tetragonal Ba4As2O in I4mm, (100) surface, 7.6 Å slab; r²SCAN; WF 2.48 eV